DFT results

Calculations on Mn2Zn4As2Te3 (I-4m2) with r2SCAN+rVV10 yield a calculated Eg of 0.75 eV.
Calculations on Zr6FeTe2 (P-62m) with r2SCAN yield an incompressibility of 115 GPa.